Calculated properties

r2SCAN with HSE06 band edges predicts that W on the Zn site in Se1 Zn1 (in the growth that favours it most, with chemical potentials relative to the elements of 0 eV for W and -0.79 eV for Zn) (remark: an unsure finite-size correction; not checked against measurements) has a formation energy with Fermi level at valence band top (charge +4) of 1.52 eV and a formation energy with Fermi level at valence band top (charge +3) of 1.11 eV.